When NaCl-type AlN with 8.33% B and 8.33% La substitution on the cation sublattice (no applied stress, one SQS realization with cell contents Al40B4La4N48) is calculated with r²SCAN+rVV10, the mean Bader charge of Al is 2.52 e, the mean Bader charge of La is 1.82 e, the mean Bader charge of B is 2.22 e and the mean Bader charge of N is -2.44 e.

When layered hexagonal (held flat) AlN with Zn on 8.33% of the cation sites and Ti on 8.33% of the cation sites (clamped to the wurtzite phase's (0001) plane at -3% biaxial strain, one quasi-random Al40Zn4Ti4N48 cell) is calculated with r²SCAN+rVV10, the mean Bader charge of Al is 2.52 e, the mean Bader charge of Zn is 1.09 e, the mean Bader charge of Ti is 2.04 e and the mean Bader charge of N is -2.36 e.

We ran r²SCAN+rVV10 on h-AlN (layers fixed flat) with 16.7% Y on the cation sublattice in fully substituted c-axis columns (fully relaxed Al40Y8N48 supercell) and found that its mean Bader charge of Al is 2.51 e, its mean Bader charge of Y is 1.97 e and its mean Bader charge of N is -2.42 e.

When rock salt Al0.67Sc0.33N with Zn on 8.33% of the cation sites and O on 8.33% of the anion sites (stress-free, one quasi-random Al28Sc16Zn4N44O4 cell) is calculated with r²SCAN+rVV10, the mean Bader charge of Al is 2.52 e, the mean Bader charge of Sc is 1.90 e, the mean Bader charge of Zn is 1.16 e, the mean Bader charge of N is -2.26 e and the mean Bader charge of O is -1.62 e.

When planar-constrained hexagonal h-AlN with 8.33% of the cations replaced by Ga and 8.33% by Lu (no applied stress, one SQS realization with cell contents Al40Ga4Lu4N48) is calculated with r²SCAN+rVV10, the mean Bader charge of Al is 2.52 e, the mean Bader charge of Ga is 1.72 e, the mean Bader charge of Lu is 1.92 e and the mean Bader charge of N is -2.40 e.